{"compound": "amorphous InGaZnO4 of low density (5.24 g/cm³)", "system": "O atom (bonded to 2 Ga and 1 Zn; to 2 Ga and 2 Zn without the defect; 2.70 Å from the defect) at an O vacancy holding two H (charge 0; as two H on metals; the missing O was bonded to 2 Ga and 1 Zn; nearest metals Ga at 1.7 Å, Ga at 1.9 Å, Zn at 3.4 Å, In at 3.9 Å and Ga at 4.1 Å)", "method": "DFT-r2SCAN", "remark": "not checked against measurements; a learned potential made the glass; with the core hole its sign may differ", "initial-state O 1s core-level binding energy shift relative to the O average in the defect-free film [eV]": 0.36, "initial-state ΔBE(O 1s) vs. the same atom without the defect [eV]": 0.01}